Computed values

[DFT-r2SCAN] tetragonal CaW2Al4 (I4/mmm), (112) face: WF = 3.91 eV
[DFT-r2SCAN] BaLa2Cu6 (P6/mmm), (0001) surface: WF = 1.95 eV